DFT results

CuZn(SeO3)2 (P2_1/c) by r2SCAN with spin–orbit coupling → spin magnetisation 0.10 T
Ag2S (disilver sulfide) (P2_12_12_1) by r2SCAN meta-GGA → nearest-neighbour Ag–S distance 2.55 Å